{"compound": "LuO₄Pa", "space_group": "#141", "method": "HSE06", "calculated band gap [eV]": 4.37}
{"compound": "LiO₄Re", "space_group": "#137", "method": "HSE06", "calculated band gap [eV]": 5.58}